Mg2AuAg (Fm-3m) by EAM (force field) => atomic volume 19.4 Å³/atom
CrNbS4 (Cmmm), spins alternating (010) planes by revPBE => atomic volume 19.6 Å³/atom
Sc₂Al₃GaN₆ (P4mm, tetragonal) by PBE => m_h* (harmonic average over directions) 0.306 m_e
HFeSe2 (Pnnm), +3% biaxial strain in the (100) plane by LDA => atomic volume 13.7 Å³/atom
SrMgFeH₆ (F-43m, cubic), on the lattice of CaMgFeH6 by PBEsol => lowest zone-center optical phonon frequency (negative if imaginary) 187.9 1/cm, one-third of the trace of the high-frequency dielectric tensor 5.646, zero-frequency electronic refractive index (directional average) 2.376, double refraction (n_e − n_o) 0.000
InGa₃Al₂As₆ (P3m1, trigonal), -0.5% biaxial strain in the (11-20) plane by r2SCAN => electron band mass 0.11 m_e
KYSn₂O₆ (P4/mmm, tetragonal) by HSE06@PBE => calculated band gap 3.21 eV
YLiSi (P-62m), on the lattice of YAgSi by r2SCAN (remark: doubtful) => density of states N(E) averaged over approximately E_F ± 0.2 eV 0.076 states/eV per atom
KAuS₅ (Ibam, orthorhombic), +3.6% shear strain between [010] and [001] by PBE (remark: doubtful: the differences between the cells may be largely numerical noise or rounding) => m_h* (harmonic average over directions) 1.802 m_e
vacancy-ordered double perovskite Cs₂SnCl₆, -3% biaxial strain in the (110) plane by PET-OMAD-S (machine-learned potential) => elastic strain energy 4.215 meV/atom, ⟨σ_∥⟩ (tension positive) -0.745 GPa
ordered Cs₀.₅Rb₀.₅SrCl₃ (Amm2, orthorhombic), +1% biaxial strain in the (001) plane by PBE => elastic strain energy 0.316 meV/atom, ⟨σ_∥⟩ (tension positive) 0.267 GPa
Sr2SnS4 (Ama2), -2% uniaxial strain along [100] by HSE06@PBE => calculated lowest direct bandgap 3.540 eV